Formula, Symmetry, Case, Functional, Remark, Result, measured
In4TeSeS2, P3m1, -, SevenNet-l3i5+D3(BJ) (machine-learned potential), -, single-crystal elastic constant C44 7.41 GPa, -
A15 Mo3Ga, Pm-3n, -, r2SCAN meta-GGA, -, mean density of states in a window of roughly ±0.2 eV centred on EF 0.425 states/eV per atom, -
monoclinic ZnCuSn2O6, Cm, -, DFT (PBE), -, cell volume per atom 14 Å^3/atom, -
hexagonal cadmium monosulfide, P6_3mc, -, PBE0@PBE, -, computed band gap 2.6 eV, "CdS (wurtzite, zincblende): band gap = 2.42 eV (300 K, direct)"
tetragonal LaRh2InBi, I4mm, -, PET-OMat-S (machine-learned potential), -, frequency of the lowest Γ-point optical mode (negative values denote imaginary frequencies) 46.48 cm⁻¹, -
AlB2-type scandium diboride, -, -, DFT-LDA, -, frequency of the lowest Γ-point optical mode (negative values denote imaginary frequencies) 435.1 cm⁻¹, -
tetragonal Li2FeCoP2, P-4m2, -, DFT (PBE), -, unit-cell parameter a 3.673 angstrom; cell length c 5.836 angstrom; calculated density 4.019 g cm⁻³; ⟨dNN⟩ 2.340 angstrom; shortest Li–neighbor distance in the first coordination shell 2.596 angstrom; maximum distance from Li to its first-shell neighbors 2.721 angstrom, -
SnGeS4, P-3m1, -, DFT-LDA, doubtful: it includes the strain energy of another functional's geometry, E_f -0.4 eV per atom, -
rhombohedral Cd4HgSSe4, R3m, at 2 GPa, MACE-MPA-0 (machine-learned potential), -, cell volume per atom 28 Å^3/atom, -
cubic ordered Hg0.75Zn0.25, Fm-3m, -, PBE+D4, -, mean density of states in a window of roughly ±0.2 eV centred on EF 0.275 states/eV per atom; energy per atom referenced to the Pm-3m structure 3.18 meV per atom, -
trigonal ordered In0.25Ga0.75Te, P3m1, -, PET-OMat-S+D3(BJ) (machine-learned potential), without LO-TO splitting, highest optical phonon frequency at Γ 273 cm⁻¹, -
orthorhombic Sr2HfTiO6, Pmm2, +1.5% uniaxial strain along [100], DFT (PBEsol), -, unit-cell parameter a 4.071 angstrom; unit-cell parameter b 7.908 angstrom; cell length c 4.043 angstrom; calculated density 6.348 g cm⁻³; ⟨dNN⟩ 2.092 angstrom; shortest Ti–neighbor distance in the first coordination shell 1.836 angstrom, -
manganous chloride, -, "2D sheet, on the lattice of MgCl2", HSE06 hybrid DFT, -, ionization potential (IP) 7.8 eV, -
orthorhombic Cs4AgInH8, Cmmm, -, DFT (PBE), -, computed band gap 0.0 eV, -
MgCu4O5, P63mc, -, DFT (PBEsol), -, net spin moment 0.0 Bohr magnetons per atom, -
GdW4Si2, Pnnm, -, PBE+U, -, net spin moment 1.0 Bohr magnetons per atom, -
PbCaSn2O6, P4/mmm, on the lattice of PbCaTi2O6, r2SCAN meta-GGA, -, computed band gap 3.8 eV, -
monoclinic WMoS2Se2, Cm, -1.5% biaxial strain in the (100) plane, r2SCAN+D3(BJ), -, maximum distance from S to its first-shell neighbors 2.405 angstrom; ε⊥ (normal to the (100) plane) 0.873 %, -
trigonal Ta4WTiC6, P3m1, -, DFT (PBE), -, cell volume per atom 11 Å^3/atom, -
Ga3Al5As8, P3m1, P3m1 order with 12% unlike pairs, HSE06@PBE, -, computed band gap 1.6 eV, -
InS, P-6m2, on the lattice of InSe, PBE0, -, computed band gap 1.7 eV, "unstrained InS (orthorhombic, Pnnm): band gap = 1.9 eV"
orthorhombic titanium orthosilicate, Cmmm, +2.4% uniaxial strain along [100], r2SCAN meta-GGA, -, computed minimum vertical band gap 1.606 eV, -
rhombohedral CsLaS2, R-3m, +1% biaxial strain in the (0001) plane, DFT (PBE), -, frequency of the lowest Γ-point optical mode (negative values denote imaginary frequencies) 53.92 cm⁻¹, -
cubic tungstia, Pm-3m, "-3% uniaxial strain along [110], other dimensions held", vdW-DF-C09, -, strain energy Es 17.36 meV per atom; uniaxial stress (tension positive) -13.64 GPa, -
rhombohedral ScBiAl2O6, R32, -, MACE-MPA-0 (machine-learned potential), -, E_f -2.7 eV per atom, -
K6MnSe4, P63mc, spins ferromagnetic, DFT-LDA, -, maximum local spin moment 4.022 Bohr magnetons, -
rhombohedral InGa2AlO6, R3, -, HSE06@PBE, -, computed band gap 4.0 eV, -
monoclinic Hf2V2CN3, C2/m, +3% biaxial strain in the (100) plane, r2SCAN meta-GGA, -, cell volume per atom 11 Å^3/atom, -
Fe2CoPd2Ni3, Pmm2, -, r2SCAN meta-GGA, -, net spin moment 1.4 Bohr magnetons per atom, -
WSSe, -, 2D sheet, PBE0@PBE, -, computed band gap 2.9 eV, -
monoclinic SnHfSSe3, Pm, -, r2SCAN+D3(BJ), -, E_f -1.0 eV per atom, -
LiMg, P-6m2, "+1.5% biaxial strain in the (10-10) plane, other dimensions held", CHGNet 0.3.0 (machine-learned potential), -, frequency of the lowest Γ-point optical mode (negative values denote imaginary frequencies) 107.5 cm⁻¹, -